{"formula": "VZrPt2S8", "sg": "P3m1, No. 156", "case": "at 1 GPa", "xc": "DFT-LDA", "density of states within about 0.4 eV of the Fermi level [states/eV per atom]": 0.313, "spin polarisation near the Fermi level [%]": 55.34, "largest spin moment on one atom [μB]": 1.250}
{"formula": "Ta4Nb7", "sg": "P-1", "case": "at 3 GPa", "xc": "GGA-PBEsol", "density of states within about 0.4 eV of the Fermi level [states/eV per atom]": 1.376}
{"formula": "RuCo2Ni2Si10", "sg": "R3m, No. 160", "xc": "GGA-PBEsol", "density of states within about 0.4 eV of the Fermi level [states/eV per atom]": 0.271}
{"formula": "TaCu6Al5", "sg": "Cmmm, No. 65", "case": "+0.8% biaxial strain in the (001) plane", "xc": "r²SCAN+SOC", "density of states within about 0.4 eV of the Fermi level [states/eV per atom]": 0.369, "energy relative to the unstrained cell [meV/atom]": 0.465, "mean in-plane stress, positive in tension [GPa]": 0.645}